{"compound": "Pd₃P₂S₈", "space_group": "P-3m1, No. 164", "system": "electrons in the conduction band", "method": "r2SCAN with spin–orbit coupling", "S (300 K, doping 1e+18 cm⁻³) [μV/K]": -604, "S (300 K, doping 1e+19 cm⁻³) [μV/K]": -407, "S (300 K, doping 1e+20 cm⁻³) [μV/K]": -219, "S (300 K, doping 1e+21 cm⁻³) [μV/K]": -59}
{"compound": "ScAlWO₆", "space_group": "P-31c, No. 163", "system": "electrons in the conduction band", "method": "r2SCAN with spin–orbit coupling", "S (300 K, doping 1e+18 cm⁻³) [μV/K]": -611, "S (300 K, doping 1e+19 cm⁻³) [μV/K]": -415, "S (300 K, doping 1e+20 cm⁻³) [μV/K]": -237, "S (300 K, doping 1e+21 cm⁻³) [μV/K]": -92}